First-principles data

* Pt₃Os/a-SiO₂: r2SCAN with HSE06 band edges (remark: a learned potential made the glass; doubtful) p-type SBH 4.23 eV
* trigonal CuScS₂(11-20)/trigonal barium zincate (10-10): r2SCAN+rVV10 with HSE06 band edges valence-band offset (CuScS₂ minus BaZnO₂) 1.66 eV, conduction-band offset (CuScS₂ minus BaZnO₂) -0.475 eV
* fcc cobalt(100) contact on cubic sodium chloride (100): r2SCAN+rVV10 with HSE06 band edges (remark: this method failed a lab check: a barrier's change between two metals on one substrate) n-type SBH 2.22 eV, p-type SBH 4.47 eV
* vertical zirconium trisulfide/cadmium iodide heterostructure of monolayers: r2SCAN+rVV10 with HSE06 band edges (remark: this method failed a lab check: barrier for holes) valence-band offset (CdI₂ minus ZrS₃) -0.0303 eV
* hexagonal YCuO₂(10-10)/tetragonal silver aluminum sulfide (103): r2SCAN+rVV10 with HSE06 band edges valence-band offset (YCuO₂ minus AgAlS₂) -0.390 eV, conduction-band offset (YCuO₂ minus AgAlS₂) 0.346 eV
* cubic sodium bromide (100) with a cubic scandium trialuminide (100) overlayer: r2SCAN+rVV10 shortest interatomic distance across the interface 2.87 Å, interface dipole potential 1.44 eV
* cubic lithium chloride (100)/orthorhombic Sr₃GeO(010): r2SCAN+rVV10 with HSE06 band edges valence-band offset (LiCl minus Sr₃GeO) -7.15 eV, conduction-band offset (LiCl minus Sr₃GeO) 0.0891 eV
* cubic zinc selenide (100)/tetragonal copper cadmium tin sulfide (001): r2SCAN+rVV10 with HSE06 band edges valence-band offset (ZnSe minus Cu₂CdSnS₄) 0.373 eV, conduction-band offset (ZnSe minus Cu₂CdSnS₄) 1.65 eV
* R-3m CdCN2(11-20) on F-43m SiGe(110): r2SCAN+rVV10 with HSE06 band edges valence-band offset (CdCN₂ minus SiGe) -1.96 eV, conduction-band offset (CdCN₂ minus SiGe) 0.626 eV
* fcc gold(111) contact on cubic carbon(111): r2SCAN+rVV10 with HSE06 band edges (remark: this method failed a lab check: a barrier's change between two metals on one substrate) n-type SBH 4.16 eV, p-type SBH 1.14 eV [lab value: Au on C (diamond): Schottky barrier for holes = 1.35 eV (298 K, capacitance intercept)]
* P4/nmm PbClF(001) on P4mm BaTiO3(100): r2SCAN+rVV10 work per unit area to separate the interface into two free surfaces 0.693 J/m^2, shortest interatomic distance across the interface 2.61 Å, interface dipole potential -0.550 eV
* Ca4PbTi3O12 (P21/c): GGA-PBEsol magnetic moment 0.00 μ_B/atom
* CuNa₃O₁₂Ta₄ (P-4m2): r²SCAN volume per atom 11.4 Å³/atom
* DyB2C (P42/mbc): r²SCAN heat of formation -0.63 eV/atom
* cubic silver bromide (100) with a hexagonal niobium nitride (10-10) overlayer: r2SCAN+rVV10 shortest interatomic distance across the interface 3.34 Å, interface dipole potential 0.183 eV
* cubic potassium chloride (100) with a cubic sodium fluoride (100) overlayer: r2SCAN+rVV10 work per unit area to separate the interface into two free surfaces 0.228 J/m^2, shortest interatomic distance across the interface 2.78 Å, interface dipole potential -0.724 eV
* Zn₀.₉₃₇₅Mg₀.₀₆₂₅Se/Zn₀.₄₃₇₅Cd₀.₅₆₂₅S (substrate: GaAs(001)): HSE06+SOC conduction-band offset (Zn₀.₄₃₇₅Cd₀.₅₆₂₅S minus Zn₀.₉₃₇₅Mg₀.₀₆₂₅Se) -0.455 eV, valence-band offset (Zn₀.₉₃₇₅Mg₀.₀₆₂₅Se minus Zn₀.₄₃₇₅Cd₀.₅₆₂₅S) 0.594 eV, theoretical energy gap of Zn₀.₉₃₇₅Mg₀.₀₆₂₅Se 2.37 eV, theoretical energy gap of Zn₀.₄₃₇₅Cd₀.₅₆₂₅S 2.51 eV
* orthorhombic potassium trisulfide (010) with a cubic rubidium chloride (100) overlayer: r2SCAN+rVV10 work per unit area to separate the interface into two free surfaces 0.321 J/m^2, shortest interatomic distance across the interface 3.19 Å, interface dipole potential 0.307 eV
* palmierite-type strontium orthovanadate (0001)/indium monoselenide (0001) (P6₃/mmc): r2SCAN+rVV10 with HSE06 band edges valence-band offset (Sr₃V₂O₈ minus InSe) 0.248 eV, conduction-band offset (Sr₃V₂O₈ minus InSe) 4.36 eV
* hexagonal aluminum nitride (10-10) with a β-W(100) overlayer: r2SCAN+rVV10 shortest interatomic distance across the interface 2.08 Å, interface dipole potential 1.36 eV
* potassium(110) in contact with zirconia(−111) (baddeleyite type): r2SCAN+rVV10 with HSE06 band edges n-type SBH 0.417 eV
* tetragonal FeNi(101) with a cubic titanium nitride (100) overlayer: r2SCAN+rVV10 work per unit area to separate the interface into two free surfaces 2.49 J/m^2, shortest interatomic distance across the interface 2.01 Å, work function of TiN minus that of FeNi -2.15 eV
* orthorhombic GeMgN₂: r²SCAN magnetic moment 0.00 μ_B/atom
* monoclinic Ag₂SiS₃(001) with a monoclinic tantalum oxynitride (11-1) overlayer: r2SCAN+rVV10 work per unit area to separate the interface into two free surfaces 0.506 J/m^2, shortest interatomic distance across the interface 2.27 Å, interface dipole potential -0.0807 eV